Computed values

Formula	Symmetry	System	Method	Remark	Result
Ga₃ZnLa	P2₁/m, monoclinic	-	r²SCAN	without LO-TO splitting	ω_max(Γ) 229 cm-1
ordered Hf₂.₅Zr₀.₅Co	Cm, monoclinic	-	HSE	-	mean atomic volume 19.5 Å3/atom
CsKO8Br2	R-3m	-	HSE	-	elastic stiffness constant C44 4.50 GPa; ν_VRH 0.345; isotropic aggregate VP 2.322 km/s; transverse sound velocity vt of the polycrystalline aggregate 1.129 km/s; elastic Debye temperature θD 140.0 K
In2PAs	Pmm2	neutral P vacancy (site 2 of 3), 32-atom cell	r2SCAN0	-	calculated width of the largest electronic gap close to EF 0.442 eV; calculated E_LUMO − E_HOMO 0.000 eV
ZnHg2BiI3	Pm	-	GGA-PBEsol	doubtful: the cell and its end members may not have kept one structure	energy of mixing ΔE_mix (reference states: Hg₃BiI₃ and Zn₃BiI₃, both in space group Pm) 14.38 meV/atom
SnTa₄C₂P	-	(11-20) surface slab, ~8 Å thick, indexed on the ordered crystal's axes, outermost Sn replaced by Si	GGA-PBEsol	-	avg. NN distance rNN 2.259 Å; z_max − z_min of the atomic positions 6.850 Å; nearest-neighbour separation between a substitutional atom and the host film 2.775 Å
ordered In₀.₂Ga₀.₈As₀.₈Sb₀.₂(100)	Imm2, orthorhombic	8.3-Å-thick slab	PBEsol+D3	-	E_vac − E_VBM 4.71 eV
ordered Ba₀.₅Ca₀.₅F(10-10)	R-3m, rhombohedral	3.8-Å-thick slab	HSEsol	doubtful: it includes the strain energy of another functional's geometry	surface formation energy 0.46 J m-2